{"compound": "Sc2TeSe2", "space_group": "Immm", "method": "r²SCAN+rVV10", "density [g/cm³]": 4.70, "energy above competing phases [meV/atom]": 33, "cohesive energy [eV/atom]": 5.03}
{"compound": "tavorite-type vanadium fluorophosphate", "system": "temperature: 300, mass of: V, mass: 200.0", "method": "Boltzmann equation in the hybrid HSE06, with V's mass set to 200", "mean width of the phonons, as a share of their frequency, at 300 K by the Boltzmann equation in HSE06, with one element's mass changed [%]": 1.62, "share of the lattice thermal conductivity that is tunnelling between modes at 300 K by the Boltzmann equation in HSE06, with one element's mass changed [%]": 3.61, "share of the heat-carrying phonons' scattering that is by four-phonon collisions at 300 K by the Boltzmann equation in HSE06, with one element's mass changed [%]": 7.7, "free path beyond which half of the heat is carried at 300 K by the Boltzmann equation in HSE06, with one element's mass changed [nm]": 38.4}
{"compound": "Ba3Cu2O5", "space_group": "Immm", "method": "Boltzmann equation in the hybrid HSE06", "remark": "without scattering by spins", "ratio of the best direction's lattice thermal conductivity to the worst's at 300 K by the Boltzmann equation in HSE06": 1.42, "lattice thermal conductivity in its worst direction at 300 K by the Boltzmann equation in HSE06 [W/(m K)]": 3.74, "mean lattice thermal conductivity at 300 K by the Boltzmann equation in HSE06 [W/(m K)]": 4.47}
{"compound": "ZrCoGe", "space_group": "Pnma, #62", "method": "r²SCAN+DMFT at 600 K with a fixed double counting, paramagnetic, from the conductivity under 0.5 eV", "plasma energy of the conductivity under 0.5 eV by DMFT [eV]": 3.16}
{"compound": "TiMoB", "space_group": "Cmcm, #63", "method": "DFT-r2SCAN", "phonon-limited resistivity at 300 K along the best direction in r2SCAN [μΩ cm]": 7.29, "ratio of the highest to the lowest resistivity by direction in r2SCAN": 4.49, "phonon-limited resistivity at 77 K by Ziman's formula in r2SCAN [μΩ cm]": 0.82, "rise of the phonon-limited resistivity with temperature at 300 K in r2SCAN [% per K]": 0.431, "Drude lifetime of the electrons at 300 K in r2SCAN [fs]": 17.4, "plasma energy in r2SCAN [eV]": 5.09}
{"compound": "SrHgSn", "space_group": "P6_3mc, #186", "method": "r²SCAN+rVV10, with independent particles", "film's extinction coefficient k at 248 nm": 2.20, "film's refractive index n at 248 nm": 1.21}
{"compound": "Y2Ru3Ga9", "space_group": "Cmcm, #63", "method": "DFT-r2SCAN", "volume [Å³/atom]": 16.6}
{"compound": "Y3Ru2Hg", "space_group": "P4/mmm", "method": "r²SCAN+rVV10", "bulk modulus [GPa]": 98}
{"compound": "In2AlN3", "space_group": "Cm", "system": "(111) surface", "method": "DFT-r2SCAN", "surface energy [J/m2]": 1.52}
{"compound": "Cu2MgSnTe4", "space_group": "I-42m, #121", "method": "Boltzmann equation in r²SCAN+rVV10", "ratio of the best direction's lattice thermal conductivity to the worst's at 300 K by the Boltzmann equation in r2SCAN": 1.27, "lattice thermal conductivity in its worst direction at 300 K by the Boltzmann equation in r2SCAN [W/(m K)]": 5.08, "mean width of the phonons, as a share of their frequency, in r2SCAN with dispersion forces at 300 K [%]": 1.5, "mean lattice thermal conductivity at 300 K by the Boltzmann equation in r2SCAN [W/(m K)]": 6.00}
{"compound": "Al2SeO6", "space_group": "Pnnm, #58", "system": "(100) surface", "method": "DFT-r2SCAN", "surface energy [J/m2]": 1.24}
{"compound": "KYW2O8", "space_group": "C2/m", "method": "DFT-HSE06", "net magnetic moment [μB/atom]": 0.00}
{"compound": "Mg2InPN4", "space_group": "Pmn2_1, #31", "method": "DFT-r2SCAN", "volume [Å³/atom]": 11.9}
{"compound": "NaAg3O2", "space_group": "Ibam, #72", "method": "AMSET (on r²SCAN's bands)", "mobility of electrons in the photodiode [cm²/(V s)]": 21.7, "mobility of holes in the photodiode [cm²/(V s)]": 24.5}
{"compound": "Ag4TeSe5", "space_group": "I4/m, #87", "system": "(001) surface", "method": "r²SCAN+rVV10", "work function [eV]": 4.92}
{"compound": "Ba2SeO5", "space_group": "I4mm, #107", "method": "an independent-particle absorption spectrum (r²SCAN, shifted to HSE06's gap)", "theoretical height of the onset of absorption above the band gap [eV]": 0.79, "birefringence at 589 nm": 0.062, "refractive index at 589 nm": 1.82}